First-principles data

When rutile SnO2 (+2% biaxial strain parallel to (001), zero out-of-plane strain) is calculated with rigid-ion Morse (force field), the E_strained − E_unstrained is 13.86 meV atom⁻¹ and the half-trace of the in-plane stress tensor (compression negative) is 8.778 GPa.
When Cd2HgTe3 [C222] (+3% biaxial strain in the (001) plane) is calculated with PBE, the E_strained − E_unstrained is 6.513 meV atom⁻¹ and the half-trace of the in-plane stress tensor (compression negative) is 0.987 GPa.
When ordered KCl0.5Br0.5 [R-3m] (-3% biaxial strain parallel to (0001)) is calculated with BLYP, the E_strained − E_unstrained is 5.514 meV atom⁻¹ and the half-trace of the in-plane stress tensor (compression negative) is -0.749 GPa.
When HfTa3NbC5 [I4mm] (-0.75% biaxial strain parallel to (100)) is calculated with SevenNet-l3i5 (machine-learned potential), the E_strained − E_unstrained is 2.245 meV atom⁻¹ and the half-trace of the in-plane stress tensor (compression negative) is -4.184 GPa.
When Ga6P5As [P-4m2] (-1% uniaxial strain along [100]) is calculated with GFN1-xTB (tight binding), the E_strained − E_unstrained is 0.703 meV atom⁻¹ and the applied uniaxial stress (σ > 0 for tension) is -1.004 GPa.
When HfWCSi [R3m] (+2% uniaxial strain along [1-100], other dimensions held) is calculated with MACE-MPA-0 (machine-learned potential), the E_strained − E_unstrained is 4.584 meV atom⁻¹ and the applied uniaxial stress (σ > 0 for tension) is 5.089 GPa.
We ran MACE-MPA-0 (machine-learned potential) on TiTaNbCo9 [P4mm] (+1.5% biaxial strain parallel to (110)) and found that its E_strained − E_unstrained is 6.821 meV atom⁻¹ and its half-trace of the in-plane stress tensor (compression negative) is 5.971 GPa.
When WMoS2Se2 [P3m1] (+4.5% biaxial strain in the (0001) plane, other dimensions held) is calculated with PBE+D3(BJ), the E_strained − E_unstrained is 55.25 meV atom⁻¹ and the half-trace of the in-plane stress tensor (compression negative) is 9.879 GPa.
When 2H beta-GaSe (+1.6% biaxial strain parallel to (0001), zero out-of-plane strain) is calculated with vdW-DF-cx, the E_strained − E_unstrained is 4.656 meV atom⁻¹ and the half-trace of the in-plane stress tensor (compression negative) is 1.674 GPa.
We ran PET-MAD-S 1.6 (machine-learned potential) on Y4Al4Ge3Si [Amm2] (+1% biaxial strain in the (001) plane) and found that its E_strained − E_unstrained is 2.107 meV atom⁻¹ and its half-trace of the in-plane stress tensor (compression negative) is 1.669 GPa.
We ran RPBE on MgZn3S2Se2 [Pm] (+3.6% [001]/[100] shear strain) and found that its E_strained − E_unstrained is 1.869 meV atom⁻¹ and its τ_shear is 0.688 GPa.
When ordered Ge0.5Si2.5N4 [Pm] (+3% biaxial strain parallel to (010)) is calculated with PBEsol, the E_strained − E_unstrained is 30.93 meV atom⁻¹ and the half-trace of the in-plane stress tensor (compression negative) is 14.82 GPa.